Simulation summary

| compound | system | theory | remark | result |
|---|---|---|---|---|
| bare, unpassivated (0001) surface of the α polymorph of Al2O3 | C atom (bonded to H, N and C; one of 2 alike) of intact adsorbed pyridine, areal coverage of 0.73 per square nanometer | PBEsol ΔSCF on r2SCAN+rVV10 geometries | not checked against measurements; less sure, as electrons probably drifted into a level that the hole pulls down | core-level C 1s binding-energy shift (relative to C bonded to H, N and C in gaseous pyridine) 0.47 eV |
| α-cristobalite SiO2(101) with 4.9 single silanols per nm² | C atom (in C9H16HfN2; bonded to 2 H and N) of the adsorbed product of the step O-Hf(C5H5)(NMe2)2* + H → O-Hf(C5H5)(NMe2)(NMeCH2)* + H2 (earlier: HfCp(NMe2)3 binds at O-H and loses NMe2 as HNMe2), coverage 0.61 per nm² | PBEsol ΔSCF on r2SCAN+rVV10 geometries | not checked against measurements; the product may have lower forms; about the mean of a spin-split line | ΔEB(C 1s) relative to C bound to one N and 3 H in gaseous (C5H5)Hf[N(CH3)2]3 -0.73 eV |
| bare Co(0001) | C atom (in C7H10Pt; bonded to 3 H and C) of reacted Pt(MeCp)Me3 (split into C7H10Pt (on Co) and 2 × CH3 (on Co)), coverage 1.19 per nm² | RPBE ΔSCF on r2SCAN+rVV10 geometries | not checked against measurements; other products may be lower; the hole is probably overscreened in this small cell; a charge-transfer final state, so the main line may lie higher | core-level C 1s binding-energy shift (relative to C bonded to 3 H and C in gaseous Pt(MeCp)Me3, after adding the adsorbate-free surface's work function) -0.69 eV |
| N-incorporated SiO2 on the polar surfaces of 4H-SiC | C atom (bonded to 3 Si at 1.98 to 2.00 Å; 0.0 Å from the defect's centre; 0.4 Å into the amorphous SiO2 from the interface at the Si face (0001) of 4H-SiC) at a C dangling bond (backed by three Si, a C adatom over a second-layer C) (charge 0; spin moment 1 μB; 0.4 Å into the amorphous SiO2 from the interface at the Si face (0001) of 4H-SiC) in a stack | HSE06 ΔSCF | atoms' shifts narrowly missed their lab check; one small model of the interface; the mean of any spin-split line; includes this model's interface dipole | C 1s binding energy minus its average over interior sites of the 4H-SiC without the defect 0.51 eV |
| bare (0001)-oriented ruthenium surface | C atom (in C6H6N; bonded to H and 2 C, and to Ru of the surface; C-C 1.43 to 1.44 Å, C-surface Ru 2.49 Å; one of 2 alike) of the adsorbed product of the step aniline → NHPh* + H* (aniline dissociates at a bond to H), areal coverage of 0.99 per square nanometer | r2SCAN ΔSCF on r2SCAN+rVV10 geometries | not checked against measurements; the product may have lower forms | ΔEB(C 1s) with Φ of the adsorbate-free surface added, referenced to the C site in gaseous PhNH2 bonded to H and 2 C at heavy-atom distances of 1.39 and 1.40 Å -0.28 eV; initial-state part of the C 1s shift (relative to C bonded to H and 2 C in gaseous aniline, 1.39 and 1.40 Å from its heavy neighbours, after adding the adsorbate-free surface's work function) 2.65 eV; final-state (screening) part of the C 1s shift (relative to C bonded to H and 2 C in gaseous aniline, 1.39 and 1.40 Å from its heavy neighbours, after adding the adsorbate-free surface's work function) -2.93 eV |
| Si(100)-(2×1), with one F on each dimer atom | C atom (in CH3; bonded to 3 H, and to Si of the surface) of reacted AlMe2Cl (split into CH3AlClF (with F from the slab, on F) and CH3 (on Si)), coverage 0.85 per nm² | HSE06 ΔSCF on r2SCAN+rVV10 geometries | not checked against measurements; other products may be lower | C 1s XPS chemical shift vs. gas-phase Al(CH3)2Cl (its C bonded to 3 H and Al) 0.08 eV |
| clean GaN(10-10) | C atom (in C2H5O; bonded to 2 H, O and C) of reacted EtOH (split into C2H5O (on Ga) and H (on N)), areal coverage of 1.01 per square nanometer | r2SCAN ΔSCF on r2SCAN+rVV10 geometries | not checked against measurements; other products may be lower | core-level C 1s binding-energy shift (relative to C bonded to 2 H, O and C in gaseous EtOH) -1.80 eV; initial-state part of the C 1s shift (relative to C bonded to 2 H, O and C in gaseous EtOH) -0.14 eV; final-state (screening) part of the C 1s shift (relative to C bonded to 2 H, O and C in gaseous EtOH) -1.66 eV |
| hydroxylated monoclinic HfO2(-111), with 2.3 terminal OH and 2.3 bridging OH per nm² | C atom (bonded to 2 H, C and P) of intact adsorbed BuPO3H2, coverage 0.76 per nm² | HSE06 ΔSCF on r2SCAN+rVV10 geometries | not checked against measurements; at best metastable, as a reacted form is lower | core-level C 1s binding-energy shift (relative to C bonded to 2 H, C and P in gaseous BuPO3H2) -0.63 eV |
| clean RuAl(110) | C atom (bonded to 3 H and Si; one of 2 alike) of intact adsorbed SiMe2Cl2, areal coverage of 1.00 per square nanometer | RPBE ΔSCF on r2SCAN+rVV10 geometries | not checked against measurements; at best metastable, as a reacted form is lower; the hole is probably overscreened in this small cell | core-level C 1s binding-energy shift (relative to C bonded to 3 H and Si in gaseous SiMe2Cl2, after adding the adsorbate-free surface's work function) -0.87 eV |
| clean NiAl(110) | C atom (bonded to 2 Ni and 3 Al of the surface) of reacted CF (split into C (on Al and Ni) and F (on Al)), areal coverage of 1.08 per square nanometer | PBEsol ΔSCF on r2SCAN+rVV10 geometries | not checked against measurements; other products may be lower | C 1s chemical shift from carbon bonded to 4 H in the free CH4 molecule, vacuum-referenced by adding the adsorbate-free surface's work function -3.21 eV |
| In2O3(111) (bixbyite, hydroxylated, bridging OH: 3.4 nm⁻²) | C atom (in C6H18HfN3; bonded to 3 H and N; one of 6 alike) of the adsorbed product of the step O-H* + Hf(NMe2)4 → O-Hf(NMe2)3* + HNMe2, areal coverage of 0.56 per square nanometer | PBEsol ΔSCF on r2SCAN+rVV10 geometries | not checked against measurements; the product may have lower forms | C 1s core-electron binding energy shift (ΔCEBE) relative to C coordinated by 3 H and one N in the free TDMAH molecule -1.38 eV |
| sinoite (disilicon dinitride oxide) | P_Si-C_N associate, charge 0, atom: C with 1 P at 1.65 Å and 2 Si at 1.78 Å, part of the defect | PBEsol ΔSCF on r2SCAN geometries | such values missed their lab check | C 1s core-level shift with respect to C_N in the -1 charge state 1.68 eV |
| bare (111)-oriented copper surface | C atom (in C6H6N; bonded to N and 2 C) of the adsorbed product of the step aniline → NHPh* + H* (aniline dissociates at a bond to H), areal coverage of 1.14 per square nanometer | PBEsol ΔSCF on r2SCAN+rVV10 geometries | not checked against measurements; the product may have lower forms | core-level C 1s binding-energy shift (relative to C bonded to N and 2 C in gaseous aniline, after adding the adsorbate-free surface's work function) -1.11 eV |
| bare W(110) | C atom (in C4H4; bonded to H and 2 C, and to 2 W of the surface) of reacted thiophene (split into C4H4 (on W) and S (on W)), coverage 0.88 per nm² | RPBE ΔSCF on r2SCAN+rVV10 geometries | not checked against measurements; other products may be lower | core-level C 1s binding-energy shift (relative to C bonded to H and 2 C in gaseous thiophene, after adding the adsorbate-free surface's work function) -1.32 eV |
| (0001)-oriented β-Si3N4 with surface concentrations of 6.0 × 10¹⁴ NH2/cm² and 6.0 × 10¹⁴ NH/cm² | C atom (in C2H10HfN3; bonded to 3 H and N; one of 2 alike) of the adsorbed product of the step N-Hf(NH2)(NMe2)2* + NH3 → N-Hf(NH2)2(NMe2)* + HNMe2 (earlier: Hf(NMe2)4 binds at N-H and loses NMe2 as HNMe2, then NH3 replaces the grafted group's NMe2 with NH2, releasing HNMe2), areal coverage of 0.67 per square nanometer | PBEsol ΔSCF on r2SCAN+rVV10 geometries | not checked against measurements; the product may have lower forms | C 1s core-electron binding energy shift (ΔCEBE) relative to C coordinated by 3 H and one N in the free TDMAH molecule -1.84 eV |
| Mo(110) surface with a 1/2 ML (2×1) oxygen overlayer in threefold sites | C atom (bonded to 3 H and In; C-In 2.18 Å; one of 2 alike) of intact adsorbed InMe3, areal coverage of 0.89 per square nanometer | r2SCAN ΔSCF on r2SCAN+rVV10 geometries | not checked against measurements; at best metastable, as a reacted form is lower | EB(C 1s) + Φ(adsorbate-free surface) − EB(C 1s, C bonded to 3 H and In in gas-phase InMe3) -1.51 eV; initial-state part of the C 1s shift (relative to C bonded to 3 H and In in gaseous InMe3, after adding the adsorbate-free surface's work function) 0.26 eV; final-state (screening) part of the C 1s shift (relative to C bonded to 3 H and In in gaseous InMe3, after adding the adsorbate-free surface's work function) -1.77 eV |
| H/Si0.5Ge0.5(100)-(2×1) with two H per dimer, one on each atom | C atom (in C2H5Zn; bonded to 2 H, C and Zn) of reacted ZnEt2 (split into C2H5Zn (on Ge) and C2H5 (on Si)), areal coverage of 0.82 per square nanometer | PBEsol ΔSCF on r2SCAN+rVV10 geometries | not checked against measurements; one random arrangement of the alloy; other products may be lower; a charge-transfer final state, so the main line may lie higher | core-level C 1s binding-energy shift (relative to C bonded to 2 H, C and Zn in gaseous ZnEt2) -0.90 eV |
| adsorbate-free wurtzite-type ZnO(10-10) | C atom (in C2H6N; bonded to 3 H and N; one of 2 alike) of the adsorbed product of the step SiMe3(NMe2) → SiMe3* + NMe2*, areal coverage of 0.75 per square nanometer | PBEsol ΔSCF on r2SCAN+rVV10 geometries | not checked against measurements; the product may have lower forms | XPS chemical shift of C 1s with respect to C bonded to 3 H and one N in gaseous (dimethylamino)trimethylsilane -1.11 eV |
| clean (001)-oriented C54 TiSi2 surface | C atom (bonded to 3 H and Si; one of 3 alike) of intact adsorbed SiHMe3, areal coverage of 0.64 per square nanometer | RPBE ΔSCF on r2SCAN+rVV10 geometries | not checked against measurements; the thin slab distorts; the surface is metastable, as it has a lower form; at best metastable, as a reacted form is lower; the hole is probably overscreened in this small cell | core-level C 1s binding-energy shift (relative to C bonded to 3 H and Si in gaseous SiHMe3, after adding the adsorbate-free surface's work function) -1.21 eV |
| clean amorphous InGaZnO4 surface | C atom (bonded to H, 2 C and Ru; one of 8 alike) of intact adsorbed Ru(EtCp)2, areal coverage of 0.86 per square nanometer | PBEsol ΔSCF on r2SCAN+rVV10 geometries | not checked against measurements; one small patch, and a learned potential made the glass; a bond of the surface opens | core-level C 1s binding-energy shift (relative to C bonded to H, 2 C and Ru in gaseous Ru(EtCp)2, 1.43, 1.43 and 2.18 Å from its heavy neighbours) 1.20 eV |
| clean Ge(100)-p(2×2) surface with asymmetric dimers | C atom (bonded to H and 2 C; one of 5 alike) of intact adsorbed aniline, areal coverage of 0.78 per square nanometer | r2SCAN ΔSCF on r2SCAN+rVV10 geometries | not checked against measurements; less sure, as electrons probably drifted into a level that the hole pulls down | core-level C 1s binding-energy shift (relative to C bonded to H and 2 C in gaseous aniline, 1.39 and 1.39 Å from its heavy neighbours) -0.13 eV; final-state (screening) part of the C 1s shift (relative to C bonded to H and 2 C in gaseous aniline, 1.39 and 1.39 Å from its heavy neighbours) -1.73 eV |
| clean (-111)-oriented monoclinic ZrO2 surface | C atom (in C5H7O2; bonded to H and 2 C) of reacted acetylacetone (enol) (split into C5H7O2 (on Zr) and H (on O)), areal coverage of 0.75 per square nanometer | r2SCAN ΔSCF on r2SCAN+rVV10 geometries | not checked against measurements; other products may be lower | C 1s binding energy shift relative to C bonded to H and 2 C in gas-phase acetylacetone -0.76 eV; initial-state part of the C 1s shift (relative to C bonded to H and 2 C in gaseous Hacac) 0.55 eV; final-state (screening) part of the C 1s shift (relative to C bonded to H and 2 C in gaseous Hacac) -1.31 eV |
| hydroxylated (0001) slab of hexagonal La2O3 (OH coverage: 10.0 nm⁻²) | C atom (in C9H17N2Zr; bonded to H, 2 C and Zr; one of 5 alike) of the adsorbed product of the step O-H* + ZrCp(NMe2)3 → O-Zr(C5H5)(NMe2)2* + HNMe2, areal coverage of 0.83 per square nanometer | r2SCAN ΔSCF on r2SCAN+rVV10 geometries | not checked against measurements; one of several forms of this termination; the surface is metastable, as it has a lower form; the product may have lower forms; a little less sure, as it converged slowly | core-level C 1s binding-energy shift (relative to C bonded to H, 2 C and Zr in gaseous ZrCp(NMe2)3) -1.41 eV; final-state (screening) part of the C 1s shift (relative to C bonded to H, 2 C and Zr in gaseous ZrCp(NMe2)3) -0.79 eV |
| bare (111)-oriented rhodium surface | C atom (bonded to 2 H and 2 C; C-C 1.52 Å) of intact adsorbed BuSH, areal coverage of 1.01 per square nanometer | PBEsol ΔSCF on r2SCAN+rVV10 geometries | not checked against measurements; at best metastable, as a reacted form is lower | core-level C 1s binding-energy shift (relative to C bonded to 2 H and 2 C in gaseous BuSH, 1.52 and 1.53 Å from its heavy neighbours, after adding the adsorbate-free surface's work function) -0.97 eV |
| hydroxylated MgO(111) (13.1 bridging OH/nm²) | C atom (in C6H6N; bonded to H and 2 C; one of 5 alike) of the adsorbed product of the step OH* + aniline → NHPh* + H2O, areal coverage of 1.09 per square nanometer | HSE06 ΔSCF on r2SCAN+rVV10 geometries | not checked against measurements; the product may have lower forms | core-level C 1s binding-energy shift (relative to C bonded to H and 2 C in gaseous aniline, 1.39 and 1.40 Å from its heavy neighbours) -2.82 eV |